gaseous Ge(OH)2, name: dihydroxogermanium by binary-encounter-Bethe (BEB) theory on G0W0 levels//ωB97X-D3(BJ) (remark: not checked against measurements) -> total electron-impact ionization cross section at 12 eV 0.225 Å², total electron-impact ionization cross section at 15 eV 1.04 Å², total electron-impact ionization cross section at 20 eV 2.59 Å², total electron-impact ionization cross section at 30 eV 4.84 Å², total electron-impact ionization cross section at 50 eV 6.80 Å², total electron-impact ionization cross section at 70 eV 7.32 Å²
InGaZnO4 quenched into the amorphous state at 3 K ps⁻¹, O atom (bonded to 1 In, 1 Ga and 1 Zn at 1.82 to 2.07 Å) (the lower in coupling of 2 such), defect-free, quenched sample 6 by LAK on r2SCAN geometries (remark: such values missed their lab check; a learned potential made the glass) -> quadrupole coupling C_Q of ¹⁷O 4.29 MHz
Sc dissolved interstitially in amorphous silicon nitride SiN:H with 20% H, charge +1, mean over cells' lowest sites by r²SCAN (remark: this method missed its lab check; the glass is a bond-switching model; the guest binds to a flaw of the glass in some cells) -> distance from Sc to its nearest atom 2.03 Å
amorphous ternary oxide containing indium and zinc in a mole ratio of 1 to 1, O atom (bonded to 2 In and 2 Zn; 2.91 Å from the defect) at an O vacancy holding one H (charge +1; as H on metal; the missing O was bonded to 3 In and 1 Zn; nearest metals Zn at 1.8 Å, In at 2.2 Å, In at 2.3 Å, In at 2.8 Å and In at 2.9 Å) by r²SCAN (remark: such values missed their lab check; a learned potential made the glass; the sign means little, as η is near 1) -> quadrupole coupling C_Q of ¹⁷O 3.30 MHz, field-gradient asymmetry η 0.92